Calculated properties

Q: What does a mean-field microkinetic model on RPBE//rev-vdW-DF2 (worse than guessing on published processes) give for thermal MoSi2 ALD on Si-terminated hexagonal MoSi2(10-11) using a Mo(C6H6)2/SiH4 pulse sequence (doses: 10 Pa for 2 s then 100 Pa for 10 s, with 5 s purges) (remark: this model missed its lab check; the model has no sink for the precursor's carbon, so any that stays limits growth; no growth of MoSi2; that may be false, as this functional puts deposition too far uphill)?
A: The net Mo atom uptake per ALD cycle at 100 °C is 0.00 atoms/nm², the net Si atom uptake per ALD cycle at 100 °C is 0.00 atoms/nm², the net Mo atom uptake per ALD cycle at 200 °C is 0.00 atoms/nm², the net Si atom uptake per ALD cycle at 200 °C is 0.00 atoms/nm², the net Mo atom uptake per ALD cycle at 300 °C is 0.00 atoms/nm² and the net Si atom uptake per ALD cycle at 300 °C is 0.00 atoms/nm².

Task: estimate the result of a mean-field microkinetic model on r²SCAN+rVV10//rev-vdW-DF2 (worse than guessing on published processes) for thermally activated (plasma-free) ALD of Mo5Si3 on Mo5Si3(110) with Si termination, exposures in the order MoI4, SiHCl3, H2 (doses: 10 Pa for 2 s then 100 Pa for 10 s then 100 Pa for 10 s, with 5 s purges) (remark: this model missed its lab check; growth from the precursor alone may be false; some by-products' volatility is assumed; no growth of Mo5Si3; that may be false, as this functional puts deposition too far uphill; not yet steady).
Answer: net Mo atom uptake per ALD cycle at 400 °C 0.011 atoms/nm² and net Si atom uptake per ALD cycle at 400 °C 0.019 atoms/nm²